DFT results

LaCl3(10-10), top La atom (originally bonded to 8 Cl) carrying 1 SCH3 (the surface has 1 Cl fewer), 1.96 nm² cell | r2SCAN+rVV10 | Bader charge of the La atom 2.12 e | total Bader charge of the ligands -0.58 e | outward displacement of the La atom 0.02 Å | length of the La atom's shortest bond to the surface 2.89 Å | number of the La atom's remaining bonds to the surface 7